crystal; system; method; remark; E_slab+ads − E_slab − E_ads,free [eV]
SiI4 adsorbed on bare Si(100), with buckled dimers (p(2×2)); coverage 0.85 per nm², intact; HSE06-D3//r2SCAN+rVV10; "the same calculation in r2SCAN+rVV10 missed its lab check; at best metastable, as a reacted form is lower in r2SCAN+rVV10"; -1.25